Within r2SCAN+rVV10//rev-vdW-DF2, scission of surface-bound CCHCHCCHCC into surface-bound CHCCHCC and CHC on Mo(110) (remark: the same calculation in rev-vdW-DF2 missed its lab check) is found to have an ETS − EIS, with the adsorbed reactant as initial state of 0.96 eV.
the dissociation of adsorbed CH2N into adsorbed HCN and H on Ru(0001) was studied in r2SCAN+rVV10//rev-vdW-DF2 (remark: the same calculation in rev-vdW-DF2 missed its lab check), where its ETS − EIS, with the adsorbed reactant as initial state equals 0.99 eV.